DFT results

According to PBEsol, Te_Cl in Na2HCl [R-3m] (-0.8% biaxial strain in the (0001) plane (cubic {111}), 1 in 7 substituted) has a substitution energy of 4.15 eV.

At the SevenNet-l3i5 (machine-learned potential) level, Y_Zr (site 3 of 3) in Hf3Zr2Sn [Pmm2] (sublattice concentration 1/8) (remark: doubtful: it relaxed to a cell whose proportions differ from the given one's by over 8%) shows a substitution energy of 0.48 eV.